According to r²SCAN, Sr2(OH)2BrCl (P3m1) has a hole mass (in the ab plane) of 2.1 m_e.
According to r²SCAN, trigonal B2 O6 Rb3 Sm1 (P-3m1, trigonal) has a hole mass (in the ab plane) of 1.7 m_e.
At the r²SCAN level, orthorhombic Na2 O6 Pb1 Te1 (Pnn2, orthorhombic) shows a hole mass (along c) of 2.3 m_e, a hole mass (along b) of 6.2 m_e and a hole mass (along a) of 14 m_e.
At the r²SCAN level, trigonal As1 Nb1 O6 Sr1 (P312, trigonal) shows a hole mass (in the ab plane) of 13 m_e and a hole mass (along c) of 5.5 m_e.
At the r2SCAN+rVV10 level, monoclinic Cs2 Ge1 S4 (C2/m, monoclinic) shows a hole mass (along b) of 0.47 m_e, a hole mass (along a) of 2.9 m_e and a hole mass (normal to the ab plane) of 41 m_e.
According to r2SCAN+U+rVV10, NH4Co(HCO2)Cl2 (C2/c) has a hole mass (at 14° from c) of 3.1 m_e, a hole mass (along b) of 3.3 m_e and a hole mass (at 14° from the normal to the bc plane) of 6.8 m_e.
At the r2SCAN+rVV10 level, monoclinic F1 Rb1 S1 Tl2 (P2<sub>1</sub>/m, monoclinic) shows a hole mass (at 6° from a) of 1.0 m_e, a hole mass (along b) of 1.7 m_e and a hole mass (at 6° from the normal to the ab plane) of 2.3 m_e.
At the r2SCAN+rVV10 level, Li2LaBiSe4 (P2/m) shows a hole mass (at 11° from [10−1]) of 0.19 m_e, a hole mass (at 14° from [101]) of 0.61 m_e and a hole mass (along b) of 1.0 m_e.
According to r2SCAN+rVV10, hexagonal Ba1 Cs1 Sb1 (P6<sub>3</sub>/mmc, hexagonal) has a hole mass (in the ab plane) of 0.33 m_e and a hole mass (along c) of 0.12 m_e.
At the r2SCAN+rVV10 level, trigonal As2 K2 Pt1 Se6 (P-3, trigonal) shows a hole mass (in the ab plane) of 1.8 m_e and a hole mass (along c) of 1.6 m_e.
According to r²SCAN, triclinic C2 Cu1 O6 Sr1 (P-1, triclinic) has a hole mass (along a) of 1.5 m_e, a hole mass (at 3° from [1−1−1]) of 6.6 m_e and a hole mass (at 15° from [01−1]) of 36 m_e.
According to r2SCAN+U+rVV10, monoclinic Br6 Ti1 U1 (C2/m, monoclinic) has a hole mass (along [101]) of 0.99 m_e, a hole mass (along b) of 20 m_e and a hole mass (along [10−1]) of 22 m_e.
At the r2SCAN+U level, NiV(BO3)2 (P-1) shows a hole mass (at 13° from b) of 5.9 m_e, a hole mass (at 3° from [10−1]) of 13 m_e and a hole mass (at 26° from the normal to the bc plane) of 28 m_e.
At the r²SCAN level, triclinic Br1 Np1 O8 P2 (P-1, triclinic) shows a hole mass (at 17° from a) of 4.6 m_e and a hole mass (at 3° from [011]) of 6.9 m_e.
At the r²SCAN level, orthorhombic K2 Ni3 Se4 (Fmmm, orthorhombic) shows a hole mass (along b) of 0.98 m_e, a hole mass (along a) of 1.0 m_e and a hole mass (along c) of 26 m_e.
At the r2SCAN+U level, monoclinic F6 Lu1 V1 (C2/m, monoclinic) shows a hole mass (at 12° from the normal to the bc plane) of 13 m_e, a hole mass (along b) of 18 m_e and a hole mass (at 12° from c) of 29 m_e.
At the r²SCAN level, Na2UMo2O10 (P212121) shows a hole mass (along a) of 2.2 m_e and a hole mass (along c) of 4.5 m_e.
According to r2SCAN+rVV10, Ba2PbB2S6 (C2/m) has a hole mass (along b) of 0.38 m_e, a hole mass (at 4° from c) of 0.63 m_e and a hole mass (at 4° from the normal to the bc plane) of 2.4 m_e.
According to r²SCAN, orthorhombic Cu1 Pd1 S3 Sb1 (P2<sub>1</sub>2<sub>1</sub>2<sub>1</sub>, orthorhombic) has a hole mass (along a) of 0.69 m_e, a hole mass (along c) of 1.1 m_e and a hole mass (along b) of 2.2 m_e.
According to r2SCAN+rVV10, RbAuI2Br2 (P21/c) has a hole mass (along b) of 0.43 m_e, a hole mass (at 3° from c) of 1.5 m_e and a hole mass (at 3° from the normal to the bc plane) of 20 m_e.
At the r2SCAN+rVV10 level, trigonal Br6 Cs1 Ge1 Tb1 (P312, trigonal) shows a hole mass (in the ab plane) of 14 m_e and a hole mass (along c) of 42 m_e.
At the r²SCAN level, orthorhombic Cu1 F2 (Cmmm, orthorhombic) shows a hole mass (along a) of 2.8 m_e, a hole mass (along b) of 3.5 m_e and a hole mass (along c) of 6.6 m_e.
According to r2SCAN+U, monoclinic Cl6 Cr1 Na2 (P2<sub>1</sub>/c, monoclinic) has a hole mass (at 16° from the normal to the ab plane) of 3.6 m_e, a hole mass (along b) of 7.1 m_e and a hole mass (at 16° from a) of 20 m_e.
At the r²SCAN level, triclinic F6 Pt1 Rh1 (P-1, triclinic) shows a hole mass (at 17° from the normal to the ac plane) of 3.3 m_e and a hole mass (at 15° from [10−1]) of 8.5 m_e.